NiSi2Ti in P4/mmm by DFT (r2SCAN) => formation enthalpy -0.48 eV atom⁻¹
N2OTi2 in Cmc2_1 by DFT-PBEsol => formation enthalpy -1.90 eV atom⁻¹
Bi2GaSbTe6 in P1 by PET-OMat-S (machine-learned potential) (remark: doubtful: it includes the strain energy of another functional's geometry) => formation enthalpy -0.18 eV atom⁻¹
Ir3CuAl4 in I4/mmm, I4/mmm order with 42% unlike pairs by hybrid DFT (HSE06) (remark: doubtful: it includes the strain energy of another functional's geometry) => formation enthalpy -0.93 eV atom⁻¹
ScNbO4 in P-4m2 by RPA@r²SCAN => formation enthalpy -3.15 eV atom⁻¹
Ga5P2As2Sb in R3m by DFT (LDA) (remark: doubtful: it includes the strain energy of another functional's geometry) => formation enthalpy -0.26 eV atom⁻¹
CoCu5Ni in Cm by DFT-PBEsol => formation enthalpy 0.08 eV atom⁻¹
C12H4Sb2Se2 in P-1 by r²SCAN+rVV10 => formation enthalpy 0.44 eV atom⁻¹